crystal & space group & case & functional & result \\
\hline
Ru$_{2}$RhNiAl$_{4}$ & R-3m & - & DFT-PBE & ΔH$_{f}$ -0.8 eV atom⁻¹ \\
smithsonite (zinc carbonate) & - & - & mBJ & conduction-band effective mass 0.87 mₑ \\
RbYCr$_{2}$O$_{6}$ & P4/mmm & - & DFT-PBE & net magnetic moment μ 0.4 μB/atom \\
GeSi$_{2}$O$_{6}$ & C2 & uniaxial strain ε = +1.2% along [001] & DFT-PBEsol & conduction-band effective mass 0.52 mₑ \\